First-principles data

When rhombohedral ZnPt₆Ba₂P in No. 166 is calculated with r2SCAN, the formation energy is -0.80 eV/atom.

When AsF3 in Pna21 is calculated with r²SCAN+rVV10, the elastic stiffness constant C44 is 3.3 GPa, the elastic stiffness constant C55 is 7.2 GPa and the elastic stiffness constant C66 is 10.4 GPa.

When tetragonal BiRh₂Y₅ in No. 140 is calculated with r2SCAN, the ω_p is 2.24 eV, the rms band velocity at the Fermi level is 2.60 ×10⁵ m/s, the bulk resistivity × electron mean free path is 28.2 ×10⁻¹⁶ Ω m², the smallest intraband plasma frequency is 2.19 eV, the plasma frequency along the direction where it is highest is 2.26 eV and the ρλ product along the best axis is 28.0 ×10⁻¹⁶ Ω m².

We ran r2SCAN on monoclinic Ga₅Fe₂Hf₄ in No. 10 and found that its ω_p is 3.45 eV, its rms band velocity at the Fermi level is 3.96 ×10⁵ m/s, its bulk resistivity × electron mean free path is 17.9 ×10⁻¹⁶ Ω m², its smallest intraband plasma frequency is 2.54 eV, its plasma frequency along the direction where it is highest is 4.59 eV and its ρλ product along the best axis is 10.8 ×10⁻¹⁶ Ω m².

When monoclinic InCdF₅ in No. 15 is calculated with r2SCAN, the average volume of cadmium atoms by Bader partitioning is 14.5 Å3, the average volume of indium atoms by Bader partitioning is 11.3 Å3 and the average volume of fluorine atoms by Bader partitioning is 16.4 Å3.

When tetragonal ZnAuAgPt in No. 99 is calculated with r2SCAN, the 3d-projected electron count per Zn site in the occupied bands is 10 and the normalized first moment of the occupied Zn 3d projected density of states about E_F is -7.57 eV.

We ran r²SCAN+rVV10 on monoclinic Tl₃BrF₂ in No. 11 and found that its elastic stiffness constant C46 is 0.2 GPa.

When tetragonal AlRu₅Ti₂B₂ in No. 127 is calculated with r2SCAN (remark: metallic, and in good metals electrons carry most of the heat), the B/G ratio is 1.88, the longitudinal speed of sound is 7.11 km/s, the transverse sound velocity is 3.96 km/s, the mean sound speed is 4.41 km/s, the T_D is 567 K and the minimal lattice thermal conductivity (k_min) is 1.6 W/m·K.

When tetragonal Pt₆MnTi in No. 123 is calculated with r2SCAN, the interband ε_2 at 3 eV is 24 and the interband ε_2 at 5 eV is 6.2.

When HfPd3Ga2 in P-3m1 is calculated with r2SCAN, the electric field gradient (EFG) V_zz at hafnium nuclei is -6.59 ×10²¹ V/m², the (V_xx − V_yy)/V_zz at the Hf site is 0.00, the Hf quadrupolar coupling constant C_Q (absolute value) is 537 MHz and the highest Hf NQR frequency is 115 MHz.

We ran r2SCAN on orthorhombic PdRuNiTa in No. 47 and found that its ⟨ε_2^inter⟩ (800–2500 nm) is 33.

We ran r²SCAN+rVV10 on monoclinic ThCu₂Rb₂Se₄ in No. 12 and found that its electron density-of-states effective mass is 1.1 m_0, its effective DOS N_c (T = 300 K) is 3e+19 cm⁻³, its energy difference between the first and second conduction bands is 0.86 eV, its effective mass (holes) is 1.0 m_0, its density of states effective mass of holes is 2.7 m_0 and its effective DOS N_v (T = 300 K) is 1.1e+20 cm⁻³.

When Tl3YPu2Se6 in C2/m is calculated with r²SCAN+rVV10, the electron effective mass along a is 6.1 m_0, the effective mass of electrons along the ab-plane normal is 29 m_0 and the electron effective mass along the b axis is 38 m_0.

We ran r2SCAN on MgFeRhIr in F-43m and found that its interband ε_2 at 3 eV is 18 and its interband ε_2 at 5 eV is 5.9.

When La2Cu4GaAl in P-3m1 is calculated with r2SCAN, the elastic stiffness constant C11 is 152 GPa, the elastic stiffness constant C12 is 63.0 GPa, the elastic stiffness constant C13 is 47.4 GPa, the elastic stiffness constant C33 is 108 GPa, the elastic stiffness constant C44 is 4.5 GPa and the elastic stiffness constant C14 is 0.5 GPa.

We ran r²SCAN+rVV10 on C8H13NO2 in P21 and found that its calculated min. direct gap is 3.90 eV.

When tetragonal Mg₂ScY in No. 123 is calculated with r2SCAN, the local magnetic moment on Y is -0.06 μB and the local magnetic moment on Sc is 0.21 μB.

We ran r²SCAN+rVV10 on monoclinic C₅H₈BrCuF₂NO₂ in No. 11 and found that its elastic stiffness constant C44 is 0.6 GPa, its elastic stiffness constant C55 is 12.9 GPa, its elastic stiffness constant C66 is 9.4 GPa, its elastic stiffness constant C15 is 3.3 GPa, its elastic stiffness constant C25 is -1.5 GPa and its elastic stiffness constant C35 is 3.3 GPa.

We ran r2SCAN on tetragonal Pt₂USi₂ in No. 129 and found that its ω_p is 3.04 eV, its rms band velocity at the Fermi level is 3.64 ×10⁵ m/s, its bulk resistivity × electron mean free path is 21.0 ×10⁻¹⁶ Ω m², its smallest intraband plasma frequency is 2.18 eV, its plasma frequency along the direction where it is highest is 3.39 eV and its ρλ product along the best axis is 17.9 ×10⁻¹⁶ Ω m².

We ran r2SCAN on orthorhombic NiFe₃Hf₄ in No. 47 and found that its Curie-Weiss temperature θ_CW is 398 K.

We ran r2SCAN on monoclinic Ga₁₇Zn₁₁Cu in No. 8 and found that its average volume of copper atoms by Bader partitioning is 14.2 Å3, its average volume of zinc atoms by Bader partitioning is 15.3 Å3 and its average volume of gallium atoms by Bader partitioning is 17.8 Å3.

We ran r2SCAN on triclinic Zr₂CuNaF₁₁ in No. 2 and found that its Cu–F nearest-neighbor distance is 1.90 angstrom, its Zr–F nearest-neighbor distance is 1.95 angstrom and its Na–F nearest-neighbor distance is 2.20 angstrom.

When orthorhombic ZnMg₄Y in No. 51 is calculated with r2SCAN, the density of electronic states at ε_F is 0.40 per eV per atom.

When Na2AgCuF8 in P-1 is calculated with r2SCAN, the Cu–F nearest-neighbor distance is 1.76 angstrom, the Ag–F nearest-neighbor distance is 1.92 angstrom and the Na–F nearest-neighbor distance is 2.26 angstrom.